First-principles data

Compound	Space group	Case	Method	Result
orthorhombic LaCoO3 (100)	Pnma	film thickness 8.0 Å	DFT-HSE06	net magnetic moment 0.40 μB per atom
Si6CSn5	C2	-	DFT-r2SCAN	density 4.579 g/cm³; mean distance to the nearest neighbour 2.310 Å; lattice constant a 12.70 Å; lattice constant b 5.718 Å; lattice constant c 8.131 Å; β of the conventional cell 108.0 °
ScAgSn	P-6m2	(11-20) surface, 11.7 Å film	DFT-PBEsol	computed band gap 0.00 eV
ScPO4	Cmcm	-	DFT-r2SCAN	shear modulus (Hill average) 65.43 GPa; Young's modulus (Hill average) 161.9 GPa; Poisson's ratio (Hill average) 0.237; longitudinal speed of sound in a polycrystal 7.610 km/s; transverse speed of sound in a polycrystal 4.466 km/s; elastic Debye temperature 647.4 K